Y2CN2O2 (P63/mmc)
functional: GGA-PBEsol
energy of formation: -2.2 eV per atom

rhombohedral double perovskite Ba2BiSbO6
functional: GGA-PBEsol
energy of formation: -2.2 eV per atom

Zn2Pb2BiAsSb2 (P1)
functional: HSE
energy of formation: 0.0 eV per atom

SnGeSe4 (I-4)
functional: rev-vdW-DF2
remark: doubtful: it relaxed to a cell whose proportions differ from the given one's by over 8%
energy of formation: -0.2 eV per atom

PtAuAgZn (P4mm)
functional: rSCAN
energy of formation: -0.3 eV per atom

Rb2HfCl4Br2 (I4/mmm)
functional: AM05
remark: doubtful: it includes the strain energy of another functional's geometry
energy of formation: -1.9 eV per atom

LiGeTaO5 (C2/c)
functional: r2SCAN+D3(BJ)-ATM
remark: doubtful: it includes the strain energy of another functional's geometry
energy of formation: -2.5 eV per atom

NbNi2Si3 (P-4m2)
functional: HSE
energy of formation: -0.4 eV per atom

InAl2 (I4/mmm)
functional: HSE
remark: doubtful: it includes the strain energy of another functional's geometry
energy of formation: 0.2 eV per atom

AlPbO3 (P-31m)
functional: vdW-DF-cx
remark: doubtful: it includes the strain energy of another functional's geometry
energy of formation: -2.0 eV per atom

TiSiC2 (P-4m2)
functional: r²SCAN
energy of formation: -0.2 eV per atom

Ta2W2Ir (I4/mmm)
functional: MS-B86bl
energy of formation: -0.2 eV per atom